Calculated properties

CaScS2 [P4/mmm] by LAK -> density of states within about 0.2 eV of the Fermi level 0.381 states/eV per atom, mean Fermi velocity 5.834 10⁵ m/s
BaCa$_{2}$SeO$_{6}$ [R-3], (0001) biaxial strain, ε = -2% by hybrid DFT (HSE06) -> calculated band gap 4.78 eV
Zr$_{4}$CN$_{3}$ [Pmmm] by HISS -> density of states within about 0.2 eV of the Fermi level 0.249 states/eV per atom
Y$_{2}$C [Cmcm] by r2SCAN+SOC -> formation energy -0.38 eV per atom
LiTiIrSn [F-43m] by hybrid DFT (HSE06) -> calculated smallest direct gap 2.208 eV
NiRhAl$_{2}$ [R3m] by DFT (LDA) -> formation energy -0.28 eV per atom
SrMg$_{2}$Zn$_{2}$Ga$_{2}$ [R-3m] by DFT (r2SCAN) -> lattice constant a 4.390 Å, lattice constant c 26.70 Å, density 4.545 g/cm³, mean distance to the nearest neighbour 2.748 Å
MgSnF6 [Fm-3m] by r2SCAN+rVV10+SOC -> mean electron effective mass 0.62 electron masses
HfPdCuIn [F-43m], +4.5% biaxial strain in (110), no Poisson relaxation by hybrid DFT (HSE06) -> lowest optical phonon at the zone centre (negative if imaginary) 71.20 cm⁻¹
Ca$_{3}$YAu$_{4}$Li$_{4}$ [Cm] by DFT (r2SCAN) -> mean distance from Ca to its 12 nearest neighbours 3.235 Å, mean distance from Y to its 12 nearest neighbours 3.221 Å
InGa$_{2}$AsSb$_{2}$ [Cm] by M06 -> calculated smallest direct gap 0.575 eV
LaNiBi [P6$_{3}$/mmc] by DFT (r2SCAN) -> density of states within about 0.2 eV of the Fermi level 0.407 states/eV per atom, shear modulus (Hill average) 22.94 GPa, Young's modulus (Hill average) 62.68 GPa, elastic constant C11 118.5 GPa, elastic constant C12 95.35 GPa, elastic constant C13 51.66 GPa
KS [P-6m2] by DFT (r2SCAN) -> density 1.928 g/cm³, mean distance to the nearest neighbour 2.688 Å, lattice constant a 5.022 Å, lattice constant c 5.612 Å, mean distance from the K site to its 6 nearest neighbours 3.235 Å [measured: KS (P-62m): density 1.97 g/cm³]
SnTe [R-3m], (0001) biaxial strain, ε = +0.75% by rVV10 (remark: without LO-TO splitting) -> highest zone-center phonon frequency 153 cm⁻¹
Ba$_{3}$P$_{2}$O$_{8}$ [R-3m], [1-100]–[11-20] shear strain: +2.25% by DFT (r2SCAN) -> energy relative to the unstrained cell 0.784 meV/atom, shear stress 0.757 GPa
ordered Ge$_{0.75}$Si$_{0.25}$ [Pmma], (010) biaxial strain, ε = +1.5% by DFT (r2SCAN) -> lowest optical phonon at the zone centre (negative if imaginary) 75.88 cm⁻¹
SrCd$_{3}$O$_{4}$ [Pm-3m] by DFT (r2SCAN) -> calculated smallest direct gap 0.717 eV
LuYRu2Si2 [P4mm] by PET-OMat-S (machine-learned potential) -> formation energy -0.82 eV per atom
W2CoB2 [Immm] by r2SCAN+rVV10 -> density of states within about 0.2 eV of the Fermi level 0.469 states/eV per atom
Ba$_{2}$AlNbO$_{6}$ [Fm-3m] by DFT (r2SCAN) (remark: doubtful) -> mean electron effective mass 1.08 electron masses
SrMg$_{2}$Si$_{2}$ [I4/mmm] by WC (remark: doubtful: it includes the strain energy of another functional's geometry) -> formation energy -0.37 eV per atom
MgTi$_{2}$Rh [P4mm], under an applied pressure of 6 GPa by optB86b-vdW -> calculated band gap 0.00 eV
Bi2Te2Se [P21/m] by r2SCAN0 -> calculated smallest direct gap 1.687 eV [measured: Bi2Te2Se (R-3m): band gap 0.29 eV (maximum of Bi2Te3-Bi2Se3 alloy series, near this composition)]
Ta$_{5}$Ru$_{3}$ [P4/mmm] by TASK -> calculated band gap 0.00 eV
La$_{4}$Sc$_{2}$O$_{9}$ [Cm] by PET-MAD-S 1.6 (machine-learned potential) -> highest zone-centre vibration of the computed cell 609.7 cm⁻¹
K$_{2}$Ba$_{2}$GaBO$_{6}$ [Cm] by G0W0+BSE -> binding energy of the lowest direct exciton 0.854 eV, refractive index at 589 nm with excitons 1.790
BaSrB$_{2}$S$_{5}$ [P1] by DFT-PBEsol -> static dielectric constant 8.2
Mg$_{2}$Zr$_{3}$In$_{3}$ [C222] by hybrid DFT (HSE06) -> density of states within about 0.4 eV of the Fermi level 0.634 states/eV per atom, highest zone-centre vibration of the computed cell 286.0 cm⁻¹
PoSe2 [P-1] by PET-MAD-S 1.6+D3(BJ) (machine-learned potential) -> volume 29.2 Å³ per atom
CaMg$_{2}$N$_{2}$O$_{8}$ [P-3] by hybrid DFT (HSE06) (remark: doubtful) -> hole mass (harmonic mean over directions) 3.601 m_e
6H-SiC [P6$_{3}$mc], +1% biaxial strain in (10-10), no Poisson relaxation by GFN1-xTB (tight binding) -> energy relative to the unstrained cell 3.505 meV/atom, mean in-plane stress, positive in tension 4.874 GPa
CsRbNaAlH$_{6}$ [F-43m] by HISS -> calculated band gap 3.77 eV